compound, space group, theory, ΔH_f [eV/atom]
SnNiNa, No. 62, r²SCAN, -0.13